With HSE06, we obtain for Ta8Si3C in P422 a density of electronic states g(E) within roughly 0.4 eV on either side of the Fermi level of 0.401 states/eV per atom.